the product complex for the gas-phase silylation reaction HfI₄ + Si₂Cl₆ → Hf(SiCl₃)I₃ + SiCl₃I (total electron spin 0) was studied in ωB97X-D3(BJ), where its Hf-I distance (bond that the reaction breaks) equals 3.04 Å, its Hf-I Mayer bond order (bond that the reaction breaks) equals 0.40, its Si-Si distance (bond that the reaction breaks) equals 4.73 Å, its Si-Si Mayer bond order (bond that the reaction breaks) equals 0.00, its Hf-Si distance (bond that the reaction forms) equals 2.67 Å and its Hf-Si Mayer bond order (bond that the reaction forms) equals 0.73.